First-principles data

| Compound | Space group | Method | Remark | Formation energy per atom [eV atom⁻¹] |
|---|---|---|---|---|
| Co2Ag3Cu | P2/m, #10 | DFT (LDA) | doubtful: it includes the strain energy of another functional's geometry | 0.38 |
| Ni3In3Sn2 | Pmm2, #25 | DFT-r2SCAN | doubtful: it includes the strain energy of another functional's geometry | 0.06 |